Simulation summary

Q: What does r2SCAN give for Nb [Im-3m] (sheared along [11-1] on (123), cell otherwise free to relax)?
A: The bond length d of the most stretched Nb–Nb pair at a shear strain of 0% is 2.861 Å and the bond length d of the most stretched Nb–Nb pair at a shear strain of 1.4% is 2.887 Å.